Simulation summary

Crystal & Symmetry & Case & Method & Remark & Result \\
\hline
BaPd$_{2}$Au(10$\bar{1}$0) surface & R$\bar{3}$m, rhombohedral & slab thickness = 5.3 Å & MS-B86bl & - & density of states N(E) averaged over approximately E$_{F}$ ± 0.2 eV 0.415 states/eV per atom \\
Ca4LaSe5 & I4/mmm & (001) surface, 14.8 Å film & HISS & - & density of states N(E) averaged over approximately E$_{F}$ ± 0.2 eV 0.130 states/eV per atom \\
Pt2Cu & Cmcm & (100) surface, 7.5 Å film & r²SCAN & - & density of states N(E) averaged over approximately E$_{F}$ ± 0.2 eV 1.066 states/eV per atom \\
SrNiGe$_{2}$(100) surface & Cmmm, orthorhombic & slab thickness = 8.3 Å & WC & - & density of states N(E) averaged over approximately E$_{F}$ ± 0.2 eV 0.620 states/eV per atom \\
CaRuGa2 & Pnma & (010) surface, 10.2 Å film & HISS & - & density of states N(E) averaged over approximately E$_{F}$ ± 0.2 eV 0.399 states/eV per atom \\
Mg$_{6}$PtGa$_{2}$ & P$\bar{6}$2m, hexagonal & - & BEEF-vdW & doubtful & density of states N(E) averaged over approximately E$_{F}$ ± 0.2 eV 0.341 states/eV per atom \\
CsCl-type LaAg & - & - & WC & - & density of states N(E) averaged over approximately E$_{F}$ ± 0.2 eV 1.103 states/eV per atom; average electron speed at the Fermi level 4.413 10⁵ m/s \\
ScZnIn(11$\bar{2}$0) surface & P6$_{3}$mc, hexagonal & slab thickness = 6.7 Å & HSE06 & - & density of states N(E) averaged over approximately E$_{F}$ ± 0.2 eV 0.562 states/eV per atom \\
AuSn2 & C2/c & (001) surface, 6.4 Å film & vdW-DF2 & doubtful & density of states N(E) averaged over approximately E$_{F}$ ± 0.2 eV 0.610 states/eV per atom \\
Nb$_{8}$Sn(110) surface & I4/mmm, tetragonal & slab thickness = 13.9 Å & WC & - & density of states N(E) averaged over approximately E$_{F}$ ± 0.2 eV 1.224 states/eV per atom \\
Mg4ZnIn5 & P4/mmm & (110) surface, 6.7 Å film & PBEsol & doubtful & density of states N(E) averaged over approximately E$_{F}$ ± 0.2 eV 0.485 states/eV per atom \\
LuCu$_{2}$Si$_{2}$(100) surface & I4/mmm, tetragonal & slab thickness = 5.8 Å & r2SCAN+SOC & doubtful & density of states N(E) averaged over approximately E$_{F}$ ± 0.2 eV 0.432 states/eV per atom \\
TiPt$_{2}$(010) surface & Immm, orthorhombic & slab thickness = 7.5 Å & r²SCAN & - & density of states N(E) averaged over approximately E$_{F}$ ± 0.2 eV 1.031 states/eV per atom \\
Mn$_{5}$Co(100) surface & Cmmm, orthorhombic & slab thickness = 3.5 Å & PBEsol & - & density of states N(E) averaged over approximately E$_{F}$ ± 0.2 eV 1.137 states/eV per atom; degree of spin polarisation around E$_{F}$ 10.21 %; maximum spin magnetic moment on a single atom 3.671 μB \\
L12 Ni3Ge & Pm-3m & - & r²SCAN & - & density of states N(E) averaged over approximately E$_{F}$ ± 0.2 eV 0.582 states/eV per atom; average electron speed at the Fermi level 1.517 10⁵ m/s \\
Y3Rh2PdIn3 & P-62m & - & SCAN+rVV10 & - & density of states N(E) averaged over approximately E$_{F}$ ± 0.2 eV 0.643 states/eV per atom \\